1. YZn<sub>2</sub>Ga [Amm2]: r²SCAN Re(ε) at 633 nm 3.0, imaginary permittivity ε″ at 633 nm 25